Computed values

crystal; system; theory; remark; E − Ewz [meV per formula unit]
zinc blende Zn0.67Mg0.33O with Na on 8.33% of the cation sites and compensating vacancies on 4.17% of the O sites; stress-free, one quasi-random Zn28Mg16Na4O46 cell; r2SCAN meta-GGA; not checked against measurements; 40.0
B3-type AlN with Y at 25% cation-site occupancy; zero stress, one Al36Y12N48 special quasirandom structure (SQS); r²SCAN+rVV10; not checked against measurements; 14.7
cubic zinc blende Zn0.67Mg0.33O with S replacing 2.08% of the anions; zero stress, one Zn32Mg16O47S special quasirandom structure (SQS); r2SCAN meta-GGA; not checked against measurements; 27.3
zinc blende ZnS with Mg on 25% of the cation sites; stress-free, one quasi-random Zn36Mg12S48 cell; r2SCAN meta-GGA; not checked against measurements; 0.5
(Sr, Ti) co-doped layered hexagonal AlN with 25% Sr and 25% Ti on the cation sites, layers held flat; zero stress, one Al24Sr12Ti12N48 special quasirandom structure (SQS); r²SCAN+rVV10; not checked against measurements; 259.7
magnesium and hafnium co-doped AlN, rocksalt phase, at 12.5% and 12.5% of the cation sites, respectively; zero stress, one Al36Mg6Hf6N48 special quasirandom structure (SQS); r²SCAN+rVV10; this method missed its lab check; 215.7
(Sr, Zr) co-doped layered hexagonal AlN with 8.33% Sr and 8.33% Zr on the cation sites, layers held flat; zero stress, one Al40Sr4Zr4N48 special quasirandom structure (SQS); GGA-PBEsol; not checked against measurements; 216.3
lithium and hafnium co-doped AlN, rocksalt phase, at 4.17% and 8.33% of the cation sites, respectively; zero stress, one Al42Hf4Li2N48 special quasirandom structure (SQS); HSE06 on r²SCAN+rVV10 geometries; the same calculation in r2SCAN+rVV10 missed its lab check; 228.3
zinc blende GaN with Zn on 25% of the cation sites and Sn on 25% of the cation sites; stress-free, one quasi-random Ga24Zn12Sn12N48 cell; r²SCAN+rVV10; not checked against measurements; 1.5